First-principles data

LAK on r2SCAN geometries run on amorphous InGaZnO4, O atom (bonded to 1 Ga and 3 Zn; 3.89 Å from the defect) at interstitial H (charge -1; as a hydroxyl; nearest metals Zn at 2.4 Å, Zn at 2.4 Å, Zn at 2.5 Å, In at 2.7 Å and Ga at 2.8 Å) (remark: such values missed their lab check; a learned potential made the glass; metals trap two of the electrons, and in HSE06 such forms are almost never as stable as charge +1; includes a lasting rearrangement of the glass) finished: oxygen-17 quadrupolar coupling C_Q = -2.93 MHz